Within rSCAN, simple cubic Bi is found to have a density of states at the Fermi level of 0.539 states/eV per atom, a shear modulus (Hill average) of 20.84 GPa, a Young's modulus (Hill average) of 54.79 GPa, an elastic constant C11 of 127.8 GPa, an elastic constant C12 of 9.98 GPa and an elastic constant C44 of 8.55 GPa. Measurements on Bi (R-3m) find a shear modulus of 12 GPa (cast). Measurements on Bi (rhombohedral, R-3m) find a Young's modulus of 31.9 GPa. Within vdW-DF2, Li2PdGa in #216 is found to have a density of states at the Fermi level of 0.396 states/eV per atom and a mean Fermi velocity of 7.914 10⁵ m/s.